{"formula": "Mg2CdZn3O6", "sg": "P3m1", "case": "+0.8% biaxial strain in the (10-10) plane", "xc": "r2SCAN", "ε(0)": 19}
{"formula": "Sc2In2Y3N7", "sg": "R3m", "xc": "PBEsol", "remark": "doubtful", "ε(0)": 51}
{"formula": "alpha-Ge₃N₄", "lab value": "Ge3N4 (amorphous): static permittivity = 8 (CVD film)", "xc": "PBEsol", "ε(0)": 10}
{"formula": "SrCu₂O₂", "sg": "I4₁/amd", "case": "+2% uniaxial strain along [001]", "xc": "r2SCAN+D4", "ε(0)": 13}
{"formula": "ZnCdSn₃O₈", "sg": "Cm", "case": "+1.5% uniaxial strain along [010], other dimensions held", "xc": "PBEsol", "remark": "doubtful", "ε(0)": 12}
{"formula": "K₂MgGeSe₄", "sg": "I4̄2m", "case": "+3.6% biaxial strain in the (110) plane, other dimensions held", "xc": "PBEsol", "ε(0)": 10}
{"formula": "SrCaCl₂Br₂", "sg": "P1̄", "xc": "r2SCAN", "ε(0)": 6}
{"formula": "Ba₂ScTaO₆", "sg": "P4/mmm", "xc": "PBEsol", "ε(0)": 65}
{"formula": "Ag₂CdSiS₄", "sg": "Pmn2₁", "xc": "r2SCAN+D4", "ε(0)": 9}
{"formula": "cubic double perovskite Ba₂ZnWO₆", "lab value": "static permittivity = 28.1 (ceramic, at 8 GHz, sintered at 1340 C)", "xc": "PBEsol", "ε(0)": 33}
{"formula": "AgNb₃O₈", "sg": "C2/c", "xc": "r2SCAN", "ε(0)": 29}
{"formula": "YGaF₆", "sg": "Fm3̄m", "case": "+1% biaxial strain in the (001) plane", "xc": "r2SCAN", "ε(0)": 6}
{"formula": "SnPbSe₄O₁₂", "sg": "P1̄", "xc": "r2SCAN", "ε(0)": 9}
{"formula": "Ba₂Hf₃S₈", "sg": "C2/m", "xc": "PBEsol", "ε(0)": 20}
{"formula": "BaAg2S2", "sg": "P-3m1", "xc": "r2SCAN", "ε(0)": 15}
{"formula": "CsLuSe₂", "sg": "P6₃/mmc", "case": "on the lattice of CsLuS2", "xc": "r2SCAN+D3(BJ)-ATM", "ε(0)": 10}
{"formula": "AgCd₂InS₄", "sg": "I4̄2m", "xc": "r2SCAN", "remark": "doubtful", "ε(0)": 9}
{"formula": "CdCN₂", "sg": "R3̄m", "case": "-0.5% biaxial strain in the (0001) plane", "xc": "r2SCAN+D3(BJ)-ATM", "ε(0)": 11}
{"formula": "AgGaGeSe₄", "sg": "I4̄", "case": "+2.4% uniaxial strain along [100], other dimensions held", "xc": "PBEsol", "remark": "doubtful", "ε(0)": 12}
{"formula": "tetragonal SiS₂", "sg": "I4̄2d", "xc": "r2SCAN+D3(BJ)-ATM", "ε(0)": 7}
{"formula": "ScGa₂AlN₄", "sg": "Pmm2", "xc": "PBEsol", "ε(0)": 11}
{"formula": "K₃Na₃Sb₂AsH₃", "sg": "R3", "xc": "PBEsol", "remark": "doubtful", "ε(0)": 14}
{"formula": "Mg4BiPN6", "sg": "Cm", "xc": "r2SCAN", "ε(0)": 10}
{"formula": "MgSnP₂O₈", "sg": "C2/m", "case": "-1% biaxial strain in the (100) plane", "xc": "r2SCAN", "ε(0)": 7}